DFT results

formula, space group, case, functional, result
LiNbO2, P63/mmc, "Mg substituting for Nb, 1 in 8", r2SCAN meta-GGA, lattice constant a 2.911 angstrom; c-axis lattice parameter 10.35 angstrom; avg. dopant–NN distance (6 neighbors) 2.113 angstrom; relative variation of the volume per atom -0.098 %
Ta4Nb2C5, No. 12, -, r2SCAN meta-GGA, lattice constant a 5.458 angstrom; b lattice parameter 9.444 angstrom; c-axis lattice parameter 5.451 angstrom; lattice parameter β (conventional cell) 109.4 degrees
Cu2GeSe3, No. 8, "cobalt on the germanium site, substitution level 1/5", DFT (PBEsol), lattice constant a 6.742 angstrom; b lattice parameter 11.59 angstrom; c-axis lattice parameter 3.902 angstrom; avg. dopant–NN distance (4 neighbors) 2.289 angstrom; relative variation of the volume per atom -2.001 %
Zr2S3Se, Pmn21, -, HSE06+D3, lattice constant a 3.689 angstrom; b lattice parameter 6.389 angstrom; c-axis lattice parameter 12.36 angstrom; density 4.076 g cm⁻³; average nearest-neighbour interatomic distance 2.572 angstrom; mean interlayer distance 6.181 angstrom
thortveitite (Sc2Si2O7), -, "niobium on the silicon site, substitution level 1/8", HSE06 hybrid DFT, lattice constant a 6.491 angstrom; b lattice parameter 8.582 angstrom; c-axis lattice parameter 4.774 angstrom; avg. dopant–NN distance (4 neighbors) 1.902 angstrom; relative variation of the volume per atom 2.663 %
Sc5HfCu4, No. 123, "tantalum on the hafnium site, substitution level 1/4", r2SCAN meta-GGA, lattice constant a 3.204 angstrom; c-axis lattice parameter 17.58 angstrom; avg. dopant–NN distance (12 neighbors) 3.163 angstrom; relative variation of the volume per atom -0.938 %
TaNb4N5, No. 8, "oxygen on the nitrogen site (site 4 of 5), with 6.67% oxygen", r2SCAN meta-GGA, lattice constant a 7.705 angstrom; b lattice parameter 2.949 angstrom; c-axis lattice parameter 10.05 angstrom; avg. dopant–NN distance (6 neighbors) 2.254 angstrom; relative variation of the volume per atom 0.099 %
delta1-MoN, -, "scandium on the molybdenum site, with 12.5% scandium", r2SCAN meta-GGA, lattice constant a 2.881 angstrom; c-axis lattice parameter 2.825 angstrom; avg. dopant–NN distance (6 neighbors) 2.223 angstrom; relative variation of the volume per atom 0.816 %